a MgO4Zn3(110) slab in Pmn21 (terminated by ZnO over ZnO, ZnO and MgO, from the bulk band edges) was studied in HSE, where its electron affinity equals 4.1 eV.
Within r²SCAN, a Ba4HfO12Ti3(110) slab in I4mm (terminated by a half-occupied layer of O over Ba2HfTiO2, from the bulk band edges) is found to have an electron affinity of 3.7 eV.
The (110) surface of Cd2BeO3 in Cmc21 (ending in O over CdBeO, from the bulk band edges) was studied in r²SCAN, where its electron affinity equals 5.2 eV.
a SV(11-20) slab in P63/mmc (terminated by S over V, from the bulk band edges) was studied in HSE, where its electron affinity equals 3.0 eV.
Within r²SCAN, an Ir3LaSi7(11-23) slab in R-3c (terminated by Si over 2 Si, from the bulk band edges) is found to have an electron affinity of 4.1 eV.
The (001) surface of FeGa2Se4 in P-42m (ending in half a plane of Fe over 2 Se, from the bulk band edges) was studied in r²SCAN, where its electron affinity equals 5.1 eV.
Within HSE, a Ba3P2(110) slab in Ia-3 (terminated by Ba2P over Ba, from the bulk band edges) is found to have an electron affinity of 1.7 eV.
Within HSE, the (10-14) surface of TlDyTe2 in R-3m (ending in Te over TlDy, from the bulk band edges) (remark: 4f levels left out) is found to have an electron affinity of 3.1 eV.
Within r²SCAN, an O6Sc3Y(001) slab in P21/m (terminated by O over ScO, from the bulk band edges) is found to have an electron affinity of 2.6 eV.
an Al3B4EuO12(001) slab in C2 (terminated by O over O and Al, from the bulk band edges) was studied in r²SCAN, where its electron affinity equals 6.9 eV.
a GaIrS(011) slab in Pmn21 (terminated by a half-occupied layer of S over Ga and Ir, from the bulk band edges) was studied in r²SCAN, where its electron affinity equals 4.7 eV.
a Cu2Ga2S3Se(20-1) slab in C2 (terminated by S over Ga, from the bulk band edges) was studied in HSE, where its electron affinity equals 4.0 eV.
The (001) surface of Ba2CaO2F2 in I4/mmm (ending in F over Ba, from the bulk band edges) was studied in HSE, where its electron affinity equals 0.2 eV.
an AuBi3O6(10-1) slab in P2/m (terminated by a half-occupied layer of Bi over 2 O, from the bulk band edges) was studied in HSE, where its electron affinity equals 3.5 eV.
Within r²SCAN, an orthorhombic FeSi2(001) slab (terminated by 2 Si over 2 Fe, from the bulk band edges) is found to have an electron affinity of 4.0 eV.
Within r2SCAN+rVV10, an In2PSb(110) slab in I-42d (terminated by In over SbP, from the bulk band edges) is found to have an electron affinity of 4.5 eV.